DFT results

vdW-DF2 run on acetone adsorbed on TiN(111), with a full layer of O in the places of the next N, and H on one O in three, coverage 1.08 per nm², intact (remark: not checked against measurements; an idealized termination) finished: E_ads (negative for stable adsorption) = -0.60 eV